Simulation summary

the gas-phase abstraction Mo((CH3)3CN)2(N(CH3)2)2 + OH → Mo(CH3C(CH2)(CH3)N)((CH3)3CN)(N(CH3)2)2 + H2O; ωB97X-D3(BJ) (remark: a species has a lower, rearranged form); Mo Hirshfeld charge (first product) 0.76 e